[DFT-PBE] ordered Al₀.₂₅Ga₀.₇₅P (#215): atomic volume = 21 Å³/atom